Computed values

Substitutional Nb in diamond-cubic germanium (Fd-3m, No. 227) was studied in HSE (remark: an unsure finite-size correction; spin-orbit coupling matters here, and is left out; less sure for a partly filled d or f shell; this method missed its lab check), where its acceptor level (−/0) above Ev equals 0.17 eV and its acceptor level (−/0) below Ec equals 0.59 eV. Within r2SCAN with HSE06 band edges, interstitial Cr in GaAl3P4 (P-43m) (an ordered alloy) (remark: a lower state may be missing) is found to have a lowest value of q among the stable charge states of 0.00 e. Within rev-vdW-DF2, SiH3SiHSiH3 adsorbed on Co/Si-terminated CoSi(100) precovered with 4.3 PF3 per nm² (1.17 nm² cell) (remark: this method missed its lab check on clean surfaces; an adsorbate has partly split) is found to have an energy of formation from SiH4(g) and H2(g) of -0.67 eV and a ΔE_ads relative to the clean surface (positive = weaker adsorption) of 2.83 eV. monoclinic P21/c Hf0.5Zr0.5O2 co-doped with Mg (6.25%) and Nb (12.5%) on the cation sublattice (fully relaxed, single Hf13Zr13Nb4Mg2O64 SQS) was studied in r2SCAN+rVV10, where its εr^S (static, mean) equals 19.8, its smallest principal static relative permittivity, strain-clamped equals 16.2, its intermediate principal static dielectric constant (strain-clamped) equals 20.6 and its largest principal static dielectric constant at fixed strain equals 22.6.